LiNbIrAl [P4/nmm] by SevenNet-0 (machine-learned potential) => E − E(F-43m ordering) 193.5 meV atom⁻¹
HfRuRhIn [P4/nmm] by MACE-MPA-0 (machine-learned potential) => E − E(F-43m ordering) -10.34 meV atom⁻¹
LiScPdGe [P4/nmm] by PET-OMat-S (machine-learned potential) => E − E(F-43m ordering) 214.7 meV atom⁻¹